Calculated properties

clean rutile TiO$_2$ (110) surface, ordered monolayer of the thiol C2H6S (R-SH → RS* + H*, R = ethyl, H* on a surface anion) | r2SCAN+rVV10 on rev-vdW-DF2 geometries (remark: this kind of calculation missed its lab check; sensitive to the slab's thickness; at one density or more, not every molecule is bonded to the surface; at one density or more, protons moved, so the layer isn't quite the equation's product) | packing density with the lowest energy per molecule (out of 2.61, 3.49 and 5.23): 3.49 molecules/nm²